DFT results

substrate-free (100) film of beta-Ga₂O₃ (C2/m) made up of 6 cationic layers, hkl in the 12.2 × 3.0 × 5.8 Å setting, 2×1 supercell, unpassivated, 1 In-substituted Ga sites per 35 Å² cell, dopants in the centre of the film by r2SCAN+rVV10 (remark: not checked against measurements) → avg. effective CN of In 5.9, mean distance from In to its bonded neighbours 2.124 angstrom, average Bader charge of In 1.98 e, mean Δ(bond vector) far from dopants 0.01 angstrom